Simulation summary

ZrAg intermetallic (No. 129), with the lattice vectors of TiAg | DFT-r2SCAN (remark: doubtful) | phonon resistivity ρph parallel to c at T = 300 K: 19.32 μΩ·cm | λep: 0.306
rock-salt TaC, uniaxially strained by +2.4% along [001] | DFT-PBEsol (remark: doubtful) | phonon resistivity ρph parallel to c at T = 300 K: 23.21 μΩ·cm [experiment: unstrained TaC (fcc, Fm-3m): resistivity = 30 μΩ cm (293 K)]